DFT results

At the r²SCAN level, ordered CaGa$_{1.75}$Al$_{0.25}$O$_4$ (space group #31) shows a bulk modulus of 192 GPa.

At the r²SCAN+U+rVV10 level, the KCu$_3$O$_4$(221) surface (space group #223) shows a surface energy of 0.6 J/m2.

At the r²SCAN level, Co$_2$NiPt (space group #123) shows a net moment of 1.3 μB/atom.

According to r²SCAN+rVV10, CsY$_2$Te$_3$ (space group #164) has a net moment of 0.0 μB/atom.

At the DD-r²SCANH with spin-orbit coupling level, ScGa3N4 (space group Cm) shows a calculated band gap of 3.8 eV.

According to HSE, X2-thulium oxyorthosilicate (remark: 4f moments left out) has a net moment of 0.0 μB/atom.

According to r²SCAN, BaMg$_3$ZnTe$_5$ (space group #198) has a volume of 34 Å³/atom.

According to r²SCAN, Ba$_3$O$_2$(O$_2$) (space group #107) has a density of 5.64 g/cm³ and a cohesive energy of 4.94 eV/atom.

According to r²SCAN0, a neutral missing O atom in Zr$_2$O(AsO$_4$)$_2$ (space group #64) (O-rich) has a defect formation energy of 2.5 eV.

At the r²SCAN level, PmAlO$_3$ (space group #62) shows a density of 6.96 g/cm³ and an energy above competing phases of -77 meV/atom.

According to r²SCAN, the Pt$_4$Si(110) surface (space group #65) has a work function of 5.1 eV.

According to derived from HSE06, and from the study of doping limits (r²SCAN+rVV10, against HSE06's band edges), MgAl2Te4 (space group Pc) has a span between the two doping limits of 1.36 eV.